{"formula": "amorphous InGaZnO4 of low density (5.24 g/cm³)", "case": "O atom (bonded to 3 In; 2.96 Å from the defect) at an O vacancy holding one H (charge -1; as H on metal; the missing O was bonded to 1 In and 2 Zn; nearest metals In at 1.7 Å, Zn at 1.8 Å, Zn at 1.9 Å, Zn at 2.5 Å and Zn at 3.2 Å)", "xc": "r²SCAN", "remark": "not checked against measurements; a learned potential made the glass; metals trap two of the electrons, and in HSE06 such forms are almost never as stable as charge +1; without the cell's charged background, about 0.2 eV higher per unit of positive charge; with the core hole its sign may differ", "initial-state O 1s binding energy relative to the average for oxygen in the defect-free film [eV]": -0.41, "initial-state chemical shift of the O 1s XPS binding energy from the same atom's defect-free value [eV]": -0.03}
{"formula": "amorphous In-Ga-Zn-O (In:Ga:Zn = 2:1:2)", "case": "O atom (bonded to 2 In and 2 Zn; 3.01 Å from the defect) at interstitial H (charge +1; as a hydroxyl; nearest metals Zn at 2.5 Å, Zn at 2.6 Å, In at 2.8 Å, Zn at 2.9 Å and Zn at 3.0 Å)", "xc": "r²SCAN", "remark": "not checked against measurements; a learned potential made the glass; without the cell's charged background, about 0.2 eV higher per unit of positive charge; with the core hole its sign may differ", "initial-state O 1s binding energy relative to the average for oxygen in the defect-free film [eV]": 0.38, "initial-state chemical shift of the O 1s XPS binding energy from the same atom's defect-free value [eV]": 0.09}
{"formula": "amorphous In-Ga-Zn-O (In:Ga:Zn = 1:1:4)", "case": "O atom (bonded to 2 Ga and 1 Zn; 3.82 Å from the defect) at interstitial H (charge +1; as a hydroxyl; nearest metals Zn at 2.5 Å, In at 2.6 Å, Ga at 2.7 Å, In at 2.8 Å and Zn at 2.9 Å)", "xc": "r²SCAN", "remark": "not checked against measurements; a learned potential made the glass; without the cell's charged background, about 0.2 eV higher per unit of positive charge; with the core hole its sign may differ", "initial-state O 1s binding energy relative to the average for oxygen in the defect-free film [eV]": -0.14, "initial-state chemical shift of the O 1s XPS binding energy from the same atom's defect-free value [eV]": 0.01}
{"formula": "amorphous In-Ga-Zn-O (In:Ga:Zn = 1:1:2)", "case": "O atom (bonded to 1 In, 1 Ga and 2 Zn; 3.13 Å from the defect) at interstitial H (charge -1; as a hydroxyl; nearest metals Zn at 2.3 Å, Zn at 2.3 Å, Ga at 2.5 Å, Ga at 2.8 Å and In at 3.0 Å)", "xc": "r²SCAN", "remark": "not checked against measurements; a learned potential made the glass; metals trap two of the electrons, and in HSE06 such forms are almost never as stable as charge +1; without the cell's charged background, about 0.2 eV higher per unit of positive charge; with the core hole its sign may differ", "initial-state O 1s binding energy relative to the average for oxygen in the defect-free film [eV]": -0.01, "initial-state chemical shift of the O 1s XPS binding energy from the same atom's defect-free value [eV]": -0.13}